Formula  Space group  System  Functional  Result
cubic Cs2KRhF6(110) slab  Fm-3m  9.6 Å thin film  HSE06  calculated band gap 4.22 eV
Sc2PdCu  P4/mmm  -  r2SCAN+SOC  volume 17.4 Å³/atom
rhombohedral cadmium(II) sulfide  R3m  Vac_S⁰ (site 3 of 4), supercell of 32 atoms, under cadmium-rich conditions  r²SCAN  formation energy 1.44 eV
2H-copper(I) aluminate  -  Ru_Al, doped with 12.5% ruthenium  r²SCAN  lattice constant a 2.882 Å; lattice constant c 11.30 Å; mean distance from the doped site to its 6 nearest neighbours 2.032 Å; change in volume per atom 2.667 %
orthorhombic Cd2HgSeTe2(010) slab  Cmc2_1  11.7 Å thin film  r²SCAN  electron affinity 4.26 eV
tetragonal zirconium germanate(110) slab  I4_1/amd  9.5 Å thin film  HSE06  calculated smallest direct gap 5.446 eV
Mo8Rh4AlNi3  I4/mmm  -  PBEsol  formation energy -0.09 eV/atom
tetragonal Y8Ge5Sn  I-4  Sb_Ge (site 1 of 2), 1 out of 10  vdW-DF2  substitution energy -0.09 eV
trigonal FeCo3Pd2(11-20) slab  P3m1  6.5 Å thin film  PBEsol  magnetic moment 1.51 μB/atom
TaSn3S8  C2/m  -  MGGAC  density of states within about 0.4 eV of the Fermi level 0.169 states/eV per atom
orthorhombic Ca3Pd2Au  Cmmm  Vac_Au⁰, supercell size: 24 atoms  TM  density of states within about 0.4 eV of the Fermi level 0.396 states/eV per atom
Co5Ag2Cu  P3m1  -  r²SCAN  density of states within about 0.4 eV of the Fermi level 0.628 states/eV per atom; spin polarisation near the Fermi level -57.38 %; largest spin moment on one atom 1.988 μB